Simulation summary

With r2SCAN+rVV10 with HSE06 band edges, we obtain for Cu$_{2}$HgSiTe$_{4}$ (110) on top of trigonal SiO$_{2}$ (01$\bar{1}$1) a valence offset (film less substrate) of 4.31 eV and a conduction offset (film less substrate) of -2.93 eV.